Simulation summary

orthorhombic PVO₄ in Cmmm, (001) plane strained biaxially by -1.2% by PBEsol -> calculated bandgap energy 0.0 eV